DFT results

| Compound | Symmetry | System | Theory | Remark | Result |
|---|---|---|---|---|---|
| cubic perovskite ZnKF3 | - | Cu incorporated on the Zn sublattice, 1 in 8 | vdW-DF-cx | doubtful: it includes the strain energy of another functional's geometry | energy of substitution 3.05 eV |
| WSSe | P-3m1 | sheet, 2 layers | vdW-DF-cx | - | electron affinity χ 3.56 eV |
| CrPS4 | C2/m | - | SevenNet-0 (machine-learned potential) | doubtful: it includes the strain energy of another functional's geometry | heat of formation -0.43 eV per atom |
| Mo3NbS7Se | P3m1 | - | GFN1-xTB (tight binding) | doubtful: it relaxed to a cell whose proportions differ from the given one's by over 8% | N(E) within ~0.4 eV of E_F 0.258 states/eV per atom |
| Si2CGe | Cm | - | GGA-PBE | doubtful: it includes the strain energy of another functional's geometry | heat of formation 0.33 eV per atom |
| Zn3CuAg (11-20) | P3m1 | 6.4 Å film | LDA | doubtful | N(E) within ~0.2 eV of E_F 0.449 states/eV per atom |
| BiSrSbO6 | P312 | - | HSEsol | - | computed E_gap 3.20 eV |
| FeNi3 (100) | I4/mmm | 5.3 Å film | EAM (force field) | - | surface energy γ 1.78 J m⁻² |
| ordered Sn0.1Ge0.1Si0.8C | Pm | - | GFN1-xTB (tight binding) | - | reciprocal of the direction-averaged inverse hole effective mass 1.200 m_0; shear modulus (VRH average) 125.0 GPa; VRH-averaged elastic modulus E 309.3 GPa; maximum zone-centre vibrational frequency of the computational cell 817.2 cm^-1; energy of mixing ΔE_mix (reference states: SnSi4C5 and GeSi4C5, both in space group R3m) -6.242 meV per atom |
| Ni3Si (111) | Pm-3m | 8.1 Å film | LDA | - | WF 5.06 eV |
| Al2PtCo | P4/mmm | - | GGA-PBE | without LO-TO splitting | maximum zone-center phonon frequency (no LO-TO splitting) 402 cm^-1 |
| ordered Sn0.5Ge0.5Bi2Te4 | C2/m | nanosheet, 1 layer | HSE06@PBE | - | VBM depth below vacuum 5.12 eV |